First-principles data

r2SCAN predicts that ScCo2Al in Pmma has a L* of 80, a color coordinate a* of -1, a color parameter b* of 1 and a metric chroma C*ab of 1.
r2SCAN gives TiV2Rh9 in P4/mmm a L* of 89, a color coordinate a* of -2, a color parameter b* of 0.00 and a metric chroma C*ab of 2.
r2SCAN gives SrPd2GeSi in P4/nmm a L* of 86, a color coordinate a* of -3, a color parameter b* of 13 and a metric chroma C*ab of 14.
r2SCAN gives Sr3ScIn4 in P4/mmm a L* of 80, a color coordinate a* of 0.00, a color parameter b* of 3 and a metric chroma C*ab of 3.
r2SCAN gives LiPdPtGa in I-4m2 a L* of 83, a color coordinate a* of 1, a color parameter b* of 7 and a metric chroma C*ab of 7.
r2SCAN gives W2MoAl4Ge2 in C2 a L* of 72, a color coordinate a* of 2, a color parameter b* of 0.00 and a metric chroma C*ab of 2.
r2SCAN gives YCo2Si2 in I4/mmm a L* of 71, a color coordinate a* of 7, a color parameter b* of 0.00 and a metric chroma C*ab of 7.
r2SCAN predicts that FeCoGa2 in P4/mmm has a L* of 71, a color coordinate a* of 6, a color parameter b* of 2 and a metric chroma C*ab of 7.
r2SCAN gives ScCoAs2 in P4/nmm a L* of 80, a color coordinate a* of 1, a color parameter b* of 6 and a metric chroma C*ab of 6.
r2SCAN predicts that CaAg2Al5 in Immm has a L* of 84, a color coordinate a* of -2, a color parameter b* of -4 and a metric chroma C*ab of 4.
r2SCAN gives MgGa12Al6 in R-3 a L* of 97, a color coordinate a* of 0.00, a color parameter b* of 0.00 and a metric chroma C*ab of 0.00.
r2SCAN predicts that BaCaMg2Ag4 in R-3m has a L* of 88, a color coordinate a* of 2, a color parameter b* of 1 and a metric chroma C*ab of 2.
r2SCAN+rVV10 predicts that Ba2InSb2 in Cmc21 has a L* of 67, a color coordinate a* of -2, a color parameter b* of -5 and a metric chroma C*ab of 5.
r2SCAN gives Sr2Pd6Ge in P-3m1 a L* of 77, a color coordinate a* of -1, a color parameter b* of 4 and a metric chroma C*ab of 4.
r2SCAN predicts that Sc8PTe3Se3 in R-3m has a L* of 64, a color coordinate a* of 11, a color parameter b* of 11 and a metric chroma C*ab of 16.
r2SCAN gives Zr9Mo4Ir in P63/mmc a L* of 81, a color coordinate a* of 1, a color parameter b* of 1 and a metric chroma C*ab of 2.
r2SCAN predicts that Ba2Pd4ZnSn3 in P-4m2 has a L* of 82, a color coordinate a* of -2, a color parameter b* of 20 and a metric chroma C*ab of 20.
r2SCAN predicts that Ti2MnRh3 in Cmmm has a L* of 77, a color coordinate a* of 1, a color parameter b* of -3 and a metric chroma C*ab of 3.
r2SCAN predicts that Ti2Ru in Cmcm has a L* of 80, a color coordinate a* of -1, a color parameter b* of -1 and a metric chroma C*ab of 1.
r2SCAN predicts that Mn3Rh4Sn in I4/mmm has a L* of 77, a color coordinate a* of -1, a color parameter b* of 9 and a metric chroma C*ab of 9.
r2SCAN gives La2Mg3Zn3Ge3 in P-62m a L* of 81, a color coordinate a* of -2, a color parameter b* of 4 and a metric chroma C*ab of 5.
r2SCAN gives Pd3Au4Zn2 in Immm a L* of 81, a color coordinate a* of 1, a color parameter b* of 6 and a metric chroma C*ab of 6.
r2SCAN gives Y2CoAl4Ge2 in I4/mmm a L* of 72, a color coordinate a* of 4, a color parameter b* of 0.00 and a metric chroma C*ab of 4.
r2SCAN gives Sr3In2Sn9 in Immm a L* of 86, a color coordinate a* of -1, a color parameter b* of 0.00 and a metric chroma C*ab of 1.
r2SCAN gives Cu15Zn in P4/mmm a L* of 86, a color coordinate a* of 2, a color parameter b* of 9 and a metric chroma C*ab of 9.
r2SCAN predicts that LaRhZn2 in Cmcm has a L* of 78, a color coordinate a* of 0.00, a color parameter b* of 1 and a metric chroma C*ab of 1.
r2SCAN gives Mg3AgGa12 in P4/mmm a L* of 95, a color coordinate a* of 2, a color parameter b* of 1 and a metric chroma C*ab of 2.
r2SCAN gives Y3MgIr8 in R3m a L* of 86, a color coordinate a* of 0.00, a color parameter b* of 1 and a metric chroma C*ab of 1.
r2SCAN gives Hf3GeC in Cmcm a L* of 71, a color coordinate a* of 0.00, a color parameter b* of 0.00 and a metric chroma C*ab of 0.00.
r2SCAN gives LaSn5 in Immm a L* of 86, a color coordinate a* of 2, a color parameter b* of 0.00 and a metric chroma C*ab of 2.
r2SCAN gives LaInSn2 in P4/mmm a L* of 86, a color coordinate a* of 1, a color parameter b* of 3 and a metric chroma C*ab of 4.
r2SCAN predicts that Ac2BiHO in I-4m2 has a L* of 69, a color coordinate a* of -4, a color parameter b* of 2 and a metric chroma C*ab of 5.